First-principles data

Crystal & Case & Functional & Remark & Ru 3d5/2 BE (vs. E$_F$, one-point calibration to experiment) [eV] & Ruthenium 3d5/2 core-electron binding energy shift (ΔCEBE) from the same level in the substrate [eV] \\
\hline
adsorbate-free Ru (0001) facet & surface Ru atom (bonded to 9 Ru, and to N of the adsorbate; 0.1 Å above the adsorbate-free surface's top heavy atom) beside intact adsorbed (3-aminopropyl)triethoxysilane, adsorbed at an areal density of 0.63/nm² & RPBE ΔSCF on r2SCAN+rVV10 geometries & its lab check passed, but had no case like this & 279.81 & -0.19 \\